Simulation summary

H interstitial in amorphous In-Ga-Zn-O (In:Ga:Zn = 3:1:2); HISS (remark: a learned potential made the glass; not checked against measurements); inter-sample SD of the (+1/-1) defect transition level from each charge state's minimum-energy site (non-hydride configurations excluded at q = -1) 0.08 eV
a-SiO$_{2}$ with CH$_{3}$ bonded to surface Si at 4.1 groups/nm², Zr atom (in a molecule with no bond to the surface; bonded to 4 N) of intact adsorbed Zr(NMe2)4, surface concentration Γ = 0.69 nm⁻²; HSE06 ΔSCF on r²SCAN+rVV10 geometries (remark: its lab check passed, but had no case like this; one small patch, and a learned potential made the glass; its calibration, in a metal, may not carry over; less sure for a transition metal in a compound); Zr 3d5/2 binding energy (referenced to the vacuum level of the adsorbate-free surface, calibrated to one measured line) 184.55 eV
amorphous In-Ga-Zn-O (In:Ga:Zn = 10:1:1), In atom (bonded to 5 O at 2.12 to 2.28 Å), pristine, quenched model 4; LAK on r²SCAN geometries (remark: such values missed their lab check, which had only other elements; a learned potential made the glass); ¹¹⁵In quadrupolar coupling constant C_Q 92 MHz
Si(100)-(2×1) with every dimer capped by one OH and one H, the OH groups aligned on one side of the row, O atom (in C2H4O2; bonded to H and C) of reacted acetic acid (inserted into a surface Si-Si bond), surface concentration Γ = 0.85 nm⁻²; HSE06 ΔSCF on r²SCAN+rVV10 geometries (remark: not checked against measurements; other products may be lower); O 1s binding energy shift relative to O bonded to H and C in gas-phase AcOH -2.76 eV
pair of neutral V and Sr atoms in vacuum, lowest state found, impact parameter b = 0, vs. E$_{cm}$; scalar-relativistic ωB97M-V (remark: not checked against measurements); r$_{min}$(E = 1 eV) 2.233 Å; r$_{min}$(E = 3 eV) 1.920 Å; r$_{min}$(E = 10 eV) 1.610 Å; r$_{min}$(E = 30 eV) 1.336 Å; r$_{min}$(E = 100 eV) 1.051 Å; r$_{min}$(E = 300 eV) 0.810 Å
TaCp(CO)2 adsorbed on Al-terminated Al3Ta(110); rev-vdW-DF2 (remark: some starts fell apart, so it may be short-lived); q$_{ads}$ (Bader) -1.68 e; work function change upon adsorption at one adsorbate per 1.86 nm² -0.01 eV; highest harmonic vibrational frequency of the adsorbate 3161 cm-1
restructured clean β-Si$_{3}$N$_{4}$(0001) after N-to-Cl exchange of 4.0 N nm⁻² at 3 Cl per N removed, reaction N(surface) + 3 HCl(g) → 3 Cl(surface) + NH3(g), cell area 1.50 nm²; HSE06//r²SCAN+rVV10 (remark: not checked against measurements; a rebuilt layer, which a real surface needn't reach; its edge-sharing tetrahedra may be unusually reactive); avg. reaction energy, zero to current coverage -3.31 eV; interval-averaged reaction energy (coverage from 2.7/nm² to the current coverage) -0.03 eV
a-InGaZnO$_{4}$ (cooling rate 3 K/ps), O atom (bonded to 3 Ga and 1 Zn at 1.93 to 2.29 Å), pristine, quenched model 4; HSE06 on r²SCAN geometries (remark: such values missed their lab check; a learned potential made the glass; the sign means little, as η is near 1); ¹⁷O QCC (C_Q) -2.82 MHz
H interstitial in an amorphous In-Sn mixed oxide (In:Sn = 9:1 by moles of metal), 153-atom cell, configuration 5; DD-PBE0 + transition-state theory with r²SCAN prefactors (remark: a learned potential made the glass; the activation energy is too high, to judge by measurements); common logarithm of the defect's diffusion coefficient in cm² s⁻¹, charge state +1, 100 °C -16.7; common logarithm of the defect's diffusion coefficient in cm² s⁻¹, charge state +1, 200 °C -13.6; common logarithm of the defect's diffusion coefficient in cm² s⁻¹, charge state +1, 300 °C -11.7; common logarithm of the defect's diffusion coefficient in cm² s⁻¹, charge state +1, 400 °C -10.4
gaseous Ni(CO)3(NMe3), name: tricarbonyl(trimethylamine)nickel; binary-encounter-Bethe (BEB) theory on Hartree-Fock orbitals with an ωB97M-V threshold (remark: not checked against measurements; its ionization threshold is unsure; Hartree-Fock's electronic state may differ from DFT's); peak total electron-impact ionisation cross-section 20.6 Å²; incident electron energy at maximum ionization cross section 96 eV
clean TiN(100) surface, MoCl5 adsorbed on a full inhibitor layer of acetylacetone (enol) (bound by Hacac → C5H7O2* + ½ H2; 3.4 per nm²), 1.78 nm² supercell, gas pressure 10 Pa; transition-state theory on rev-vdW-DF2//r²SCAN+rVV10 (remark: not checked against measurements; each molecule is taken to wait as the bound ion; the adsorbed precursor is ionized, so this holds only at about one per cell; with estimated vibrations); log10 θ$_{mol}$,eq (fractional, non-reactive) at 400 °C -0.2
anatase TiO$_{2}$ (I4$_{1}$/amd, tetragonal), N$_{\mathrm{O}}$–H$_{\mathrm{i}}$ complex, charge 0, Cs symmetry, atom: the defect's H, with 1 N as neighbours; r²SCAN; H···A distance (A = nearest acceptor faced by N–H, here O) 2.19 Å; R(N···O) to the nearest acceptor faced by the N–H group 2.67 Å; angle at H between the donor N and the nearest acceptor (O) that the N-H group faces 106 degrees
the gas-phase dissociative electron attachment e⁻ + CoF(CO)2 → Co(CO)2 + F⁻; ωB97M-V//ωB97X-D3(BJ) (remark: not checked against measurements; the double hybrid and the other functionals disagree); thermochemical threshold at 0 K 1.36 eV
interstitial O at the coincidence interface of RuAl(110) with N-terminated TiN(111), solute coverage 1 atom per 1.64 nm², 13:21 coincidence cell, 11.3° rotation, TiN strained 1.7% and -1.2%; RPBE (remark: not checked against measurements; an idealized interface, with no sites tried inside the TiN); lowest segregation energy relative to an interstitial site in bulk RuAl (negative = favored) -0.64 eV
MoCl adsorbed on the Mo(321) surface precovered with 7.2 × 10^14 Cl atoms/cm², A = 1.11 nm²; rev-vdW-DF2 (remark: the layer rearranges into a higher form than its reference, and a lower one may exist; an adsorbed state may be short-lived); q$_{ads}$ (Bader) -0.33 e; adsorption-induced work function change -0.15 eV; highest harmonic vibrational frequency of the adsorbate 282 cm-1
amorphous Ta2O5 with 4.7 OH per nm², reaction [C2H5O]* + MoCl5 → Cl* + [C2H5O]MoCl4 at a full inhibitor layer of ethanol (bound by EtOH + OH* → C2H5O* + H2O; 4.7 per nm²), 1.27 nm² cell; rev-vdW-DF2//r²SCAN+rVV10 (remark: not checked against measurements; in the adsorbed product the ligand only bridges to the surface; one patch of a glass that a learned potential made; the slab has a lower form); reaction energy with the products still adsorbed, referenced to the separated reactants -1.05 eV
surface-fluorinated α-Al$_{2}$O$_{3}$(0001), 15.3 F nm⁻², reaction Al* + 3 F* + 3 CH4(g) → Al vacancy + Al(CH3)3(g) + 3 HF(g) at a top Al atom (originally bonded to 3 O and 3 F), cell area 1.37 nm²; r²SCAN+rVV10 (remark: this method missed its lab check on which materials etch); overall reaction energy per removed atom 10.83 eV
P in place of one Si atom 4.5 Å below the Si-terminated IrSi(011) surface, axes b < a < c; RPBE on rescaled rev-vdW-DF2 geometries (remark: the same calculation in rev-vdW-DF2 missed its lab check on pure metals); formation energy of substitutional P at the Si site relative to PH$_{3}$(g) − 3/2 H$_{2}$(g) and Si(s) 0.49 eV
adsorbate-free Rh (111) facet, N atom (bonded to 2 C and Zr, and to Rh of the surface; one of 3 alike) of intact adsorbed ZrCp(NMe2)3, surface concentration Γ = 1.01 nm⁻²; r²SCAN ΔSCF on r²SCAN+rVV10 geometries (remark: its lab check passed, but had no case like this); N 1s core-level binding energy relative to E$_{F}$ (calibrated against one experimental peak) 398.74 eV
Zn$_{2}$SiO$_{4}$ with an amorphous structure, reaction Si-O + H2O → Si-OH + H-O of one molecule with one Si-O bond, attack at Si with 4 O nearest neighbors, breaking a typical 1.62 Å bond to O, which has 1 Si and 2 Zn neighbors and bond angles of 120° and 141° with that bond; r²SCAN on r²SCAN+rVV10 geometries (remark: barely checked against measurements; a learned potential made the glass; other bonds change too; probably about 0.2 eV too low, to judge by coupled cluster on molecules; the search is unsure in glasses with a metal; the highest of 2 saddles; includes the molecule's move from another atom, where it may react more easily; the attacked bond doesn't fully break); barrier height from the molecule's lowest-energy configuration adjacent to the bond 0.55 eV
dissociation of SiH$_{2}$OC(CH$_{3}$)(CHC(CH$_{3}$)(O))* into SiHOC(CH$_{3}$)(CHC(CH$_{3}$)(O))* and H* on Si-terminated PtSi(011) (lattice parameters b < a < c); harmonic transition-state theory on RPBE//rev-vdW-DF2 (remark: an earlier saddle may be higher; no saddle was found on the path); decadic logarithm of the forward rate coefficient in s⁻¹ at 200 °C 13.0; decadic logarithm of the forward rate coefficient in s⁻¹ at 300 °C 13.1; decadic logarithm of the forward rate coefficient in s⁻¹ at 400 °C 13.1; lg(k$_{rev}$/s⁻¹) at 300 °C, site-normalised, unit coverages 8.0
the aqueous oxidation of the Ge-Si bond of Ge(SiH3)(OH)2-SiH3 (a cluster model of SiGe) by HO2⁻, 3 further explicit waters, etchant at 1 mol/L, multistep oxidation; DLPNO-CCSD(T)/CBS//B3LYP-D4 plus ωB97M-V/SMD solvation (remark: this method missed its lab check); Gibbs energy of the fourth transition state relative to the separated reactants (Ge-O forms and O-O breaks, 25 °C) 20.7 kJ/mol; relative Gibbs energy of the post-reaction complex (25 °C, separated reactants as zero) -466.9 kJ mol⁻¹
the gas-phase dissociation SnCl3(OMe)⁻ → SnCl2(OMe)⁻ + Cl; ωB97M-V//ωB97X-D3(BJ) (remark: not checked against measurements); ΔE$_{diss}$(0 K) 1.99 eV
adsorbed CF$_{2}$ on a bare monoclinic HfO$_{2}$ (-111) surface, coverage 0.76 per nm², reacted: split into CF (on Hf and O) and F (on Hf), 1 C-F bond opened; HSE06-D3//r²SCAN+rVV10 (remark: not checked against measurements; other products may be lower); reactive adsorption energy E$_{ads}$ vs. gas-phase adsorbate (more negative = stronger binding) -3.34 eV
the aqueous cleavage of the Si-H bond of Si(OSiH3)3-H (a cluster model of silicon's native oxide) by acid hydrolysis with H3O⁺, 3 further explicit waters, etchant at 1 mol/L, associative path; PBE0-D3(BJ)/SMD//B3LYP-D4 (remark: this method missed its lab check; probably too high, as the hydronium must stay beside the bond); free energy of activation ΔG$_{act}$ (25 °C, max. rise from reactants or any prior minimum) 132.0 kJ mol⁻¹; log10 of the Eyring rate constant per bond (s⁻¹) at 25 °C and 1 M etchant -10.3
uncovered W(100) substrate, one impact of a neutral 25 eV He atom, θ = 0° from the surface normal, impact parameter b = 1.36 Å (W, top layer) and 1.23 Å (W, depth 1.5 Å), T$_{slab}$ = 0 K, depth = 0 at the topmost host atom, negative above; r²SCAN molecular dynamics (remark: the slab is thin for this impact; one trajectory, not a mean); projectile depth d(t = 12.2 fs) 0.64 Å; projectile depth d(t = 14.7 fs) 1.18 Å; projectile depth d(t = 19.1 fs) 1.86 Å; projectile depth d(t = 27.4 fs) 3.91 Å; projectile depth d(t = 42.1 fs) 7.72 Å; projectile depth d(t = 54.6 fs) 10.87 Å
Zr$_{2}$Al$_{2}$O$_{7}$ with an amorphous structure, reaction Zr-O + H2O → Zr-OH + H-O of one molecule with one Zr-O bond, at one typical 2.28 Å bond of the attacked ZrO8 unit, leaving-group O attached to 2 Al and 2 Zr, its other bonds at 99°, 102° and 135° to this one; PBE0-D3(BJ) on r²SCAN+rVV10 geometries (remark: the same calculation in r2SCAN+rVV10 missed its lab check on reaction energies; a learned potential made the glass; other bonds change too; the search is unsure in glasses with a metal; the attacked bond doesn't fully break); Δ$_{r}$E relative to the infinitely separated molecule and glass, negative if exoergic 1.38 eV
diamond-cubic Ge, P$_{\mathrm{Ge}}$–O$_{\mathrm{i}}$ complex, at the measured lattice, charge +1, atom: P with 1 O at 1.57 Å and 3 Ge at 2.38 to 2.39 Å, part of the defect; HSE06 ΔSCF on r²SCAN geometries (remark: such values missed their lab check, which had only other elements; one k-point can split like atoms by about 0.3 eV); P 2p core-level binding energy shift relative to substitutional P on the Ge site in charge state +1 1.05 eV
β-SiC, Sn$_{\mathrm{C}}$; DD-RSH-CAM; zero-phonon energy for electron capture at a centre of charge +1 1.34 eV; Franck–Condon shift for electron capture at charge +1 0.38 eV; mean energy of the phonons coupled to electron capture by a center of charge +1 81 meV; lower limit of the Huang-Rhys parameter for electron capture at q = +1 4.7; classical barrier for electron capture by multiphonon emission at a center of charge +1 0.61 eV; peak emission energy E$_{em}$ for electron capture at charge +1 (if radiative) 0.96 eV
the reaction Ru(dmpd)2* → Ru(dmpd)* + dmpd* on Ru(10-15), dmpd: 2,4-dimethylpentadienyl; rev-vdW-DF2 (remark: DFT didn't follow the whole path); breaking Ru-C bond distance at the TS 2.20 Å; magnitude of the TS imaginary frequency with the slab atoms held fixed 22 cm-1; q$_{Bader}$(ads) at the TS -0.85 e; ΔZPE‡ (forward) -0.04 eV
bare Ru(0001) versus amorphous SiO2 with 4.1 OH per nm², initial uptake of tricarbonyl(trimethylenemethane)ruthenium after the inhibitor 2,2,6,6-tetramethyl-3,5-heptanedione (enol) (100 Pa; a layer with a one-molecule gap in each cell wherever it stays), precursor at 10 Pa; transition-state theory on optB88-vdW//r²SCAN+rVV10 (no better than guessing on published processes) (remark: r2SCAN+rVV10 missed its lab check on sticking probabilities; first steps on ideal surfaces, not a film's selectivity; one patch of a glass that a learned potential made; the limits are for a further step that takes 1 s or no time; the reference surface relaxed to a lower form; the slab has a lower form; this approach missed its lab check on selectivity; uptake on Ru(0001) is rough; uptake on SiO2 may be too low); lower bound on the orders of magnitude by which uptake is faster on Ru(0001) than on SiO$_{2}$ at 250 °C 5.7; lower bound on the orders of magnitude by which uptake is faster on Ru(0001) than on SiO$_{2}$ at 350 °C 5.6; upper limit of the log10 uptake-rate ratio Ru(0001)/SiO$_{2}$ at 250 °C 8.3; upper limit of the log10 uptake-rate ratio Ru(0001)/SiO$_{2}$ at 350 °C 9.9
h-BN-like GaN with 41.7% Sc substitution on the cation sublattice, layers constrained to be planar, +1% biaxial strain relative to the wurtzite phase's (0001) plane, one Ga$_{28}$Sc$_{20}$N$_{48}$ SQS cell; r²SCAN+rVV10 (remark: not checked against measurements); a 3.366 Å; c 4.710 Å